Computed values

Formula  Symmetry  System  Theory  Remark  Surface energy [J/m2]
BaFe2H6(10-11) surface  P6/mmm  film 9.2 angstroms in thickness  HSE06 hybrid DFT  doubtful: it includes the strain energy of another functional's geometry  0.48